DFT results

Calculations on CoFeLa4Ba2 (space group R3m) (2 + 2 superlattice) with DFT-PBEsol yield an atomic volume of 34.0 Å³/atom. Calculations on Ru2Mn2ScLuSi2Ge2 (space group P2) (2 + 2 superlattice) with DFT-r2SCAN yield a computed electronic band gap of 0.00 eV. With DFT-PBEsol, we obtain for Ta2ZrN (space group P4/nmm) (remark: doubtful: two programs disagree under PBEsol) an optical extinction coefficient at a wavelength of 589 nm of 3.283. Calculations on Cu2SnIn (space group P-3m1) (4 + 4 superlattice) with optPBE-vdW (remark: doubtful: it includes the strain energy of another functional's geometry) yield a formation enthalpy of 0.03 eV/atom. With r²SCAN+SOC, we obtain for RhIrV2 (space group Cmmm) (1 + 1 superlattice) a formation enthalpy of -0.52 eV/atom. With DFT-PBEsol, we obtain for Al4NiAg2Co (space group Pmmm) a formation enthalpy of -0.37 eV/atom. With DFT-r2SCAN, we obtain for GaInCo4Nb4 (space group Pmc21) (2 + 2 superlattice) a mean Ga–neighbor distance (14 nearest neighbors) of 2.877 Å. Calculations on GaInZnCu4Mn (space group P4mm) (2 + 2 superlattice) with MACE-MPA-0 (machine-learned potential) (remark: doubtful: it relaxed to a cell whose proportions differ from the given one's by over 8%) yield a formation enthalpy of -0.01 eV/atom. Calculations on a sheet of SiS2 (two layers, turned 180°, S over a deeper S) with r²SCAN+D4 yield an interlayer binding energy E_b of the two sheets of 0.237 J/m^2. With DFT-r2SCAN, we obtain for Al2Ag4SrBa (space group Amm2) (1 + 1 superlattice) an atomic volume of 25.1 Å³/atom. Calculations on K6OSeS (space group P-3m1) (2 + 2 superlattice) with HSE06+BSE yield a median optical transition energy E_med of 5.317 eV. With OFR2, we obtain for Al2Au2Ba (space group P4/nmm) an optical reflectivity at a wavelength of 589 nm of 66.72 %, an optical extinction coefficient at a wavelength of 589 nm of 3.796, a RI at 193 nm of 0.971 and an optical extinction coefficient at a wavelength of 193 nm of 1.716. Calculations on SnPtBaGe2 (space group I4mm) with PET-MAD-S 1.6 (machine-learned potential) yield a bulk modulus of 73 GPa. Calculations on ZnNi4Ta (space group F-43m) with MACE-MPA-0 (machine-learned potential) yield a Voigt–Reuss–Hill shear modulus of 90.17 GPa, a modulus of elasticity (Hill average) of 236.1 GPa, a C11 of 298.1 GPa, a C12 of 160.6 GPa, a C44 of 108.1 GPa and a maximum phonon frequency at Γ (simulation cell) of 374.9 cm^-1. Calculations on AgCuO3 (space group C2) (1 + 1 superlattice) with MACE-MPA-0+D3(BJ) (machine-learned potential) yield an elastic-constant Debye temperature T_D of 332.1 K. Calculations on AlRe2V2W (space group Imm2) (1 + 1 superlattice) with MACE-MPA-0 (machine-learned potential) yield a bulk modulus of 261 GPa. Calculations on Pd8Co2PtFe (space group Pm) with DFT-HSE06 yield a computed electronic band gap of 0.00 eV. Calculations on Ta2Zr2SeSTe6 (space group P3m1) (1 + 1 superlattice) with M06-SX yield a computed electronic band gap of 0.00 eV. With PET-MAD-S 1.6 (machine-learned potential), we obtain for CdZnSe2 (space group R3m) (1 + 1 superlattice) an atomic volume of 25.7 Å³/atom. With MS2, we obtain for In3P2As (space group I-4m2) (remark: doubtful: it includes the strain energy of another functional's geometry) a formation enthalpy of -0.24 eV/atom. With DFT-HSE06, we obtain for Cd2SeS (space group P3m1) (1 + 1 superlattice) a Voigt–Reuss–Hill shear modulus of 17.09 GPa, a modulus of elasticity (Hill average) of 46.43 GPa, a Poisson's ratio (Voigt–Reuss–Hill average) of 0.359, a longitudinal acoustic velocity (polycrystalline average) of 3.892 km/s, a shear sound speed (polycrystalline) of 1.827 km/s and an elastic-constant Debye temperature T_D of 203.5 K. With SevenNet-0 (machine-learned potential), we obtain for chalcopyrite CuInSe2 (space group I-42d) a formation enthalpy of -0.44 eV/atom. In the lab, it shows a formation enthalpy of -200 kJ/mol. Calculations on AlCoRuNb (space group F-43m) with DFT-r2SCAN yield a computed electronic band gap of 0.00 eV. With r²SCAN+rVV10, we obtain for WCrB8 (space group Pmn21) (2 + 2 superlattice) a near-Fermi-level density of states (DOS, window half-width ≈ 0.4 eV) of 0.111 states/eV per atom.